Calculated properties

[r2SCAN on HSE06 geometries] beta-Si₃N₄, Si–H defect pair (Si_N–Hᵢ), charge +1, spin 1/2, on the N site with 3 Si at a mean 1.74 Å, about Cs symmetry, nucleus: N with 3 Si at 1.75 to 1.77 Å, 2.57 Å from the atom with the most spin, mean of 2 alike (remark: this charge is never the stable one; in a test radical the isotropic part was over 25% off the all-electron value): a_iso(¹⁴N) = 29.9 MHz, ¹⁴N anisotropic hyperfine constant b (A∥ = a + 2b) = 6.64 MHz
[PBEsol on HSE06 geometries] wurtzite GaN (P63mc), O on N's site next to a vacancy of Ga, charge -1, spin 1/2, about C1 symmetry, nucleus: N with 3 Ga at 1.92 to 1.93 Å, with the most spin: a_iso(¹⁴N) = 22.9 MHz, ¹⁴N anisotropic hyperfine constant b (A∥ = a + 2b) = 27.4 MHz, ¹⁴N quadrupole coupling constant e²qQ/h = 2.08 MHz, spin-up minus spin-down electron count in the atom's Voronoi cell = 0.605 electrons